HSE predicts that Ba2P6O17(10-1) surface in P2_1 (terminated by O (out of BaO) over a half-occupied layer of O, a half-occupied layer of O, P, O, Ba (out of BaO) and O, from the bulk band edges) has an ionisation energy of 10.04 eV.
HSE gives Cu3GaAl2Se6(111) surface in C2 (terminated by 3 Se over 3 Al, 3 Se and Ga2Al, from the bulk band edges) an ionisation energy of 5.91 eV.
r²SCAN gives the (10-10) surface of Ho2O2S in P-3m1 (ending in half a plane of S over HoO, from the bulk band edges) (remark: 4f levels left out) an ionisation energy of 6.29 eV.
HSE gives C9H11Cd2NO13(001) surface in P-1 (terminated by H over 2 H (out of H2O), a half-occupied layer of H, O (out of H2O), O, HO and Cd, from the bulk band edges) an ionisation energy of 7.47 eV.
HSE gives In2GaAs3(116) surface in I-4m2 (terminated by In2GaAs3 over In2GaAs3, from the bulk band edges) an ionisation energy of 5.17 eV.
r2SCAN+rVV10 gives Ca5Ga2Sb6(010) surface in Pbam (terminated by Sb over Ga, from the bulk band edges) an ionisation energy of 3.60 eV.
HSE predicts that CuP15(1-10) surface in P-1 (terminated by P over P, P, 2 P, P and P, from the bulk band edges) has an ionisation energy of 5.83 eV.
r²SCAN gives NaCN phase III(010) surface (terminated by NaCN over NaCN, from the bulk band edges) an ionisation energy of 7.00 eV.
r2SCAN+rVV10 predicts that Cd3BeSe4(210) surface in P-43m (terminated by Se over 2 Cd, from the bulk band edges) has an ionisation energy of 6.18 eV.
r²SCAN gives monoclinic Li2TiO3(001) surface (terminated by a half-occupied layer of Li over 3 O, from the bulk band edges) an ionisation energy of 4.30 eV.
r2SCAN+rVV10 gives the (11-20) surface of wurtzite InSb in P63mc (ending in InSb over InSb, from the bulk band edges) an ionisation energy of 4.59 eV. Experiment gives InSb (F-43m) an ionisation energy of 4.77 eV (photothreshold).
r²SCAN gives CaY2S4(100) surface in Pnma (terminated by a half-occupied layer of S over a half-occupied layer of S, Y, Ca, Y, S, S, S, S, Y, Ca, Y and 2 S, from the bulk band edges) an ionisation energy of 6.44 eV.
HSE gives the (10-12) surface of InAlO3 in P63/mmc (ending in half a plane of O over AlO, from the bulk band edges) an ionisation energy of 8.93 eV.
r²SCAN gives Ca4As2S(100) surface in I-42d (terminated by a half-occupied layer of Ca over As, from the bulk band edges) an ionisation energy of 3.72 eV.
HSE gives CO2(100) surface in P4_2/mnm (terminated by O over C, from the bulk band edges) an ionisation energy of 10.11 eV.
r²SCAN gives Ba5SrO6(010) surface in C2/m (terminated by Ba2O2 over BaSrO2, from the bulk band edges) an ionisation energy of 2.85 eV.